Relaxed structures from a DFT study of Al(CH3CH(CH2)CH3)3 adsorbed on Al-terminated RuAl(100)

They can include metastable forms and reference structures, such as a clean host or a free molecule. Learned potentials proposed many of the starting structures, and made any amorphous part.

A slab (Al73C12H27Ru54), relaxed in rev-vdW-DF2 with the first 72 atoms held:
166
Lattice="12.6974 0 0 0 12.6974 0 0 0 30" pbc="T T F"
Al 0 0 6
Al 4.233 0 6
Al 8.465 0 6
Al 2.116 2.116 6
Al 6.349 2.116 6
Al 10.581 2.116 6
Al 0 4.233 6
Al 4.233 4.233 6
Al 8.465 4.233 6
Al 2.116 6.349 6
Al 6.349 6.349 6
Al 10.581 6.349 6
Al 0 8.465 6
Al 4.233 8.465 6
Al 8.465 8.465 6
Al 2.116 10.581 6
Al 6.349 10.581 6
Al 10.581 10.581 6
Ru 2.116 0 7.496
Ru 6.349 0 7.496
Ru 10.581 0 7.496
Ru 0 2.116 7.496
Ru 4.233 2.116 7.496
Ru 8.465 2.116 7.496
Ru 2.116 4.233 7.496
Ru 6.349 4.233 7.496
Ru 10.581 4.233 7.496
Ru 0 6.349 7.496
Ru 4.233 6.349 7.496
Ru 8.465 6.349 7.496
Ru 2.116 8.465 7.496
Ru 6.349 8.465 7.496
Ru 10.581 8.465 7.496
Ru 0 10.581 7.496
Ru 4.233 10.581 7.496
Ru 8.465 10.581 7.496
Al 0 0 8.993
Al 4.233 0 8.993
Al 8.465 0 8.993
Al 2.116 2.116 8.993
Al 6.349 2.116 8.993
Al 10.581 2.116 8.993
Al 0 4.233 8.993
Al 4.233 4.233 8.993
Al 8.465 4.233 8.993
Al 2.116 6.349 8.993
Al 6.349 6.349 8.993
Al 10.581 6.349 8.993
Al 0 8.465 8.993
Al 4.233 8.465 8.993
Al 8.465 8.465 8.993
Al 2.116 10.581 8.993
Al 6.349 10.581 8.993
Al 10.581 10.581 8.993
Ru 2.116 0 10.489
Ru 6.349 0 10.489
Ru 10.581 0 10.489
Ru 0 2.116 10.489
Ru 4.233 2.116 10.489
Ru 8.465 2.116 10.489
Ru 2.116 4.233 10.489
Ru 6.349 4.233 10.489
Ru 10.581 4.233 10.489
Ru 0 6.349 10.489
Ru 4.233 6.349 10.489
Ru 8.465 6.349 10.489
Ru 2.116 8.465 10.489
Ru 6.349 8.465 10.489
Ru 10.581 8.465 10.489
Ru 0 10.581 10.489
Ru 4.233 10.581 10.489
Ru 8.465 10.581 10.489
Al 8.467 0.001 11.943
Al 4.232 4.225 11.949
Al 2.115 6.34 11.942
Al 6.351 6.349 11.95
Al 10.579 6.35 11.949
Al 4.235 8.467 11.943
Al 12.692 8.473 11.95
Al 6.348 10.578 11.945
Al 10.584 10.579 11.949
Al 0.031 0.005 11.992
Al 4.202 0.005 11.977
Al 2.113 2.084 12.002
Al 6.342 2.119 11.953
Al 10.592 2.118 11.956
Al -0.001 4.223 11.953
Al 8.463 4.232 11.95
Al 8.465 8.463 11.95
Al 2.112 10.612 11.975
Ru 10.572 0 13.502
Ru 4.215 2.11 13.535
Ru 8.464 2.117 13.533
Ru 2.113 4.231 13.513
Ru 6.353 4.235 13.517
Ru 10.573 4.238 13.509
Ru 8.463 6.349 13.533
Ru 4.233 6.353 13.517
Ru 12.694 6.356 13.523
Ru 2.114 8.443 13.497
Ru 6.349 8.464 13.517
Ru 10.579 8.46 13.517
Ru 0 10.597 13.529
Ru 4.229 10.586 13.506
Ru 8.457 10.58 13.522
Ru 6.366 12.696 13.503
Ru 0.02 2.105 13.553
Ru 2.101 0.021 13.929
Al 4.242 4.239 14.744
Al 12.685 4.234 14.748
Al 6.334 2.12 14.762
Al 10.594 2.125 14.76
Al 8.464 4.232 14.776
Al 2.116 6.332 14.765
Al 6.343 6.349 14.772
Al 10.581 6.348 14.773
Al 4.236 8.469 14.754
Al 8.463 8.467 14.773
Al 12.694 8.48 14.77
Al 2.119 10.468 14.788
Al 6.338 10.575 14.765
Al 10.572 10.571 14.751
Al 4.342 12.691 14.803
Al 8.475 12.694 14.77
Al 12.561 0.011 14.902
Al 2.142 2.272 14.997
Al 1.936 0.198 16.587
H 11.822 12.198 16.697
H 3.591 3.96 16.851
H 1.166 3.013 17.122
H 2.973 10.023 17.069
C 2.095 2.415 17.192
C 12.685 12.547 17.319
H 10.028 0.704 17.538
H 4.851 1.889 17.475
H 4.283 12.345 17.487
H 5.397 10.27 17.582
C 3.228 3.332 17.704
H 0.224 11.587 17.82
C 3.272 12.046 17.843
H 12.183 1.86 17.986
C 3.271 10.514 18.028
H 1.865 1.766 18.063
C 4.439 2.571 18.235
C 12.059 0.822 18.349
H 1.882 4.936 18.324
C 4.67 9.987 18.363
C 10.552 0.575 18.501
H 5.237 3.268 18.533
H 4.685 8.888 18.456
C 2.701 4.328 18.741
H 3.198 12.519 18.842
H 1.24 10.324 18.854
H 10.36 12.244 18.851
H 4.169 1.968 19.118
H 3.496 5.01 19.082
C 2.275 10.043 19.092
H 10.1 1.272 19.224
H 2.306 8.948 19.2
H 5.02 10.418 19.316
H 2.308 3.794 19.623
C 0.038 0.702 19.718
H 1.129 0.84 19.67
H 2.524 10.487 20.07
H 12.555 12.398 20.142
H 12.334 1.444 20.423
